Task: estimate the DFT (r2SCAN) result for a neutral Al monovacancy in RuAl$_2$ (I4/mmm) (27-atom simulation cell).
Answer: average outward relaxation of the first-neighbor shell around the defect -0.016 Å and largest displacement of a host atom 0.160 Å

Q: What does DFT (LDA) give for a slab cut parallel to the (101) plane of ditantalum silicide (thickness ≈ 10 Å, Pb substituted for the outermost Si)?
A: The DOS within ~0.2 eV of E$_F$ is 0.750 states/eV per atom.

Task: estimate the hybrid DFT (HSE06) result for magnesia(001) (Fm$\bar{3}$m) (film 17.0 angstroms in thickness).
Answer: calculated E$_{gap}$ 5.0 eV
In experiments on bulk MgO (Fm-3m), the band gap is 7.8 eV (direct).

Task: estimate the PBE+D3(BJ) result for a freestanding sheet of NbSSe (P$\bar{3}$m1) (thickness 1 layer) (remark: doubtful).
Answer: E$_{vac}$ − E$_F$ 5.8 eV

Q: What does DFT (LDA) give for the (0001) surface of V2Mn (P-3m1) (10.4 Å film) (remark: doubtful)?
A: The DOS within ~0.2 eV of E$_F$ is 1.037 states/eV per atom.

Task: estimate the DFT (LDA) result for anti-CdCl2-type cesium monoxide(11$\bar{2}$0) (R$\bar{3}$m) (film 4.1 angstroms in thickness).
Answer: calculated E$_{gap}$ 0.9 eV
Measurements on bulk Cs2O (R-3m) find a band gap of 2.0 eV (approximate).

Task: estimate the DFT (PBE) result for the (11-20) surface of MgInAlO4 (R3m) (8.3 Å film).
Answer: EA 3.9 eV

Q: What does DFT (PBEsol) give for MgCdZn$_2$O$_4$ (Amm2)?
A: The E$_{form}$ is -1.6 eV atom⁻¹.

Q: What does WC give for a substitutional Mo impurity at the Mn site in manganese aluminum boride MAB phase (Mo doping level: 10%)?
A: The DOS within ~0.4 eV of E$_F$ is 0.590 states/eV per atom, the spin polarization ratio near the Fermi energy is 15.56 %, the total magnetization of the cell is 2.802 Bohr magnetons and the largest single-site spin moment (m$_{max}$) is 0.425 Bohr magnetons.

Q: What does PBE+D3(BJ) give for a neutral Te monovacancy in wurtzite zinc telluride (P6$_3$mc) ((0001) biaxial strain ε = +1%, 36-atom cell, Zn-rich limit) (remark: doubtful: it includes the strain energy of another functional's geometry)?
A: The E$_{form}$ is 2.6 eV.

Q: What does r2SCAN+rVV10 give for Co$_2$NiSi$_6$(100) (I4/mmm) (film 5.7 angstroms in thickness) (remark: doubtful: it includes the strain energy of another functional's geometry)?
A: The surface energy per unit area is 2.1 J/m².

Q: What does PBE+D3(BJ) give for a substitutional Br impurity at the S site in Ga$_4$TeSe$_2$S (P3m1) (substitution level 1/4)?
A: The substitutional energy is 0.8 eV.